Computed values

- AlClI3(ads) → AlI3(ads) + Cl(ads) on IrAl(110) with mixed Al/Ir termination: harmonic transition-state theory on r²SCAN+rVV10//rev-vdW-DF2 (remark: the same calculation in rev-vdW-DF2 missed its lab check on barriers; the path may rise further; the barrier may be far too high, as the path may not begin at the reactant's lowest pose; only an estimate, as no saddle converged) log10 of the backward rate constant in s⁻¹ (300 °C, per site at unit coverages) 1.5
- step H2O* + Cl* → HCl* + OH* on the Si-terminated (112) facet of the tetragonal phase of MoSi2: harmonic transition-state theory on optB88-vdW//rev-vdW-DF2 (remark: the same calculation in rev-vdW-DF2 missed its lab check on barriers) log10 of the backward rate constant in s⁻¹ (300 °C, per site at unit coverages) 11.7
- reaction Al(Me-amd)(CH3)2* → Al(CH3)2* + Me-amd* on Ru(0001), Me-amd: N,N'-dimethylacetamidinate: harmonic transition-state theory on rev-vdW-DF2 (remark: this method missed its lab check on barriers) log10 of the backward rate constant in s⁻¹ (300 °C, per site at unit coverages) 9.0, log10 of the reaction probability per collision from the gas (300 °C) 0.0
- Ta(CO)2* → Ta(CO)* + CO* on Si-terminated TaSi2(10-12): harmonic transition-state theory on RPBE//rev-vdW-DF2 (remark: the surface itself rearranges; the barrier may be too low, as DFT didn't follow the whole path) log10 of the backward rate constant in s⁻¹ (300 °C, per site at unit coverages) 10.1
- elementary step O2* → 2O* on Rh(211) with an O precoverage of 16.9 × 10¹⁴ atoms/cm², supercell area of 1.07 nm²: harmonic transition-state theory on optB88-vdW//rev-vdW-DF2 (remark: the same calculation in rev-vdW-DF2 missed its lab check on clean surfaces' barriers; the surface itself rearranges; an adsorbed state may be short-lived; the layer has a lower arrangement that the search missed; may include a further rebuilding of the surface; the layer is metastable; the products may have a lower form, or attract) log10 of the backward rate constant in s⁻¹ (300 °C, per site at unit coverages) 8.6
- dissociation of MoO(HCl)NCl* into MoONCl* and HCl* on Mo/N-terminated β-Mo2N(001): harmonic transition-state theory on r²SCAN+rVV10//rev-vdW-DF2 (remark: the same calculation in rev-vdW-DF2 missed its lab check on barriers) log10 of the backward rate constant in s⁻¹ (300 °C, per site at unit coverages) 7.6
- elementary step RuHCl3* + * → RuCl3* + H* on RuAl(100) with Al termination: harmonic transition-state theory on r²SCAN+rVV10//rev-vdW-DF2 (remark: the same calculation in rev-vdW-DF2 missed its lab check on barriers; a bond is so stretched that an adsorbate may be little more than its pieces) log10 of the backward rate constant in s⁻¹ (300 °C, per site at unit coverages) 10.4
- SiHI2(ads) → SiI2(ads) + H(ads) on Ni-terminated δ-Ni2Si(100) (axes b < a < c): harmonic transition-state theory on optB88-vdW//rev-vdW-DF2 (remark: the same calculation in rev-vdW-DF2 missed its lab check on barriers; a bond is so stretched that an adsorbate may be little more than its pieces) log10 of the backward rate constant in s⁻¹ (300 °C, per site at unit coverages) 9.6
- SiI2N(CH3)2* → N(CH3)2* + SiI2* on Si-terminated NbSi2(10-12): harmonic transition-state theory on r²SCAN+rVV10//rev-vdW-DF2 (remark: the same calculation in rev-vdW-DF2 missed its lab check on barriers; the surface itself rearranges) log10 of the backward rate constant in s⁻¹ (300 °C, per site at unit coverages) 4.7
- the reaction MoO2Br2* + AlH3* → AlH3Br* + MoO2Br* on Mo(110): harmonic transition-state theory on r²SCAN+rVV10//rev-vdW-DF2 (remark: the same calculation in rev-vdW-DF2 missed its lab check on barriers; a bond is so stretched that an adsorbate may be little more than its pieces; the path may rise further; only an estimate, as no saddle converged) log10 of the backward rate constant in s⁻¹ (300 °C, per site at unit coverages) 4.8
- SiHI(ads) → SiI(ads) + H(ads) on Si-terminated IrSi(011) (axes b < a < c): harmonic transition-state theory on r²SCAN+rVV10//rev-vdW-DF2 (remark: the same calculation in rev-vdW-DF2 missed its lab check on barriers; an adsorbate has partly split; the saddle has no imaginary mode on a rigid slab) log10 of the backward rate constant in s⁻¹ (300 °C, per site at unit coverages) 9.3
- *AlH(CH3)2I + *TiI3 → *Al(CH3)2I + *TiHI3 on Al-terminated Al3Ti(110): harmonic transition-state theory on optB88-vdW//rev-vdW-DF2 (remark: the same calculation in rev-vdW-DF2 missed its lab check on barriers; an adsorbate has partly split; the saddle is only one stage's, and another may be higher; the barrier may be far too high, as the path may not begin at the reactant's lowest pose; DFT didn't follow the whole path) log10 of the backward rate constant in s⁻¹ (300 °C, per site at unit coverages) 8.4